Cs2AsBr5 in #107, neutral Br monovacancy (site 1 of 2), 32-atom cell; PBEsol; total magnetic moment per cell: 1 μ_B; largest atomic spin magnetic moment: 0.500 μ_B
Bi2KSbO6 in #146, neutral K monovacancy, 40-atom cell; r2SCAN+D3(BJ); total magnetic moment per cell: 1 μ_B; largest atomic spin magnetic moment: 0.137 μ_B
CdI2-type nickel(IV) oxide, Ru at the Ni position, 1 in 9; rev-vdW-DF2; total magnetic moment per cell: 2 μ_B; largest atomic spin magnetic moment: 1.346 μ_B
Zn2Ni3O8 in #12, S at the O position (next to 3 Ni), 12.5% S; mTASK; total magnetic moment per cell: 2 μ_B; largest atomic spin magnetic moment: 0.764 μ_B
MoMgF6 in #148, neutral interstitial Ar, 32-atom cell; HSE06; total magnetic moment per cell: 8 μ_B; largest atomic spin magnetic moment: 1.733 μ_B
ZnMg2SSe2 in #36, As at the Se position, 1 in 16; PBEsol; total magnetic moment per cell: 1 μ_B; largest atomic spin magnetic moment: 0.316 μ_B
Mg3CdZn2Te6 in P1, Sb substituting for Te (site 5 of 6), 1 in 24; r2SCAN; total magnetic moment per cell: 1 μ_B; largest atomic spin magnetic moment: 0.286 μ_B
SrB2MnO6 in #148, Se at the O position, 1 in 24; optB88-vdW+U; total magnetic moment per cell: 12 μ_B; largest atomic spin magnetic moment: 3.243 μ_B